First-principles data

r2SCAN+rVV10 gives CF2 adsorbed on α-cristobalite SiO2(101) with 4.9 Si-H per nm² (coverage 0.61 per nm², intact) (remark: at best metastable, as a reacted form is lower in r2SCAN+rVV10) a nearest nonbonded approach of adsorbate C to surface Si of 3.51 Å and a largest C-F bond length change upon adsorption of -0.001 Å.